We ran r²SCAN on HSE06 geometries on a manganese–fluorine defect pair (Mn_Ga–F_i) in hexagonal gallium mononitride (charge 0, spin 3/2, about Cs symmetry, nucleus: Ga with 4 N at 1.95 to 2.05 Å and 1 F at 2.04 Å, 3.15 Å from the atom with the most spin, mean of 2 alike) and found that its quadrupole coupling eQVzz/h of ⁶⁹Ga is 12.6 MHz and its net spin on the atom (in its Voronoi cell) is 0.008 electrons.

When a beryllium–titanium defect pair (BeGa–TiGa) in beta-gallium sesquioxide (C2/m, monoclinic) (charge +1, spin 1/2, on the Ga site with 4 O at a mean 1.84 Å and the Ga site with 6 O at a mean 2.00 Å, about Cs symmetry, nucleus: Ga with 6 O at 1.94 to 2.10 Å, 4.18 Å from the atom with the most spin, mean of 2 alike) is calculated with r²SCAN on HSE06 geometries, the quadrupole coupling eQVzz/h of ⁶⁹Ga is 8.69 MHz and the net spin on the atom (in its Voronoi cell) is 0.000 electrons.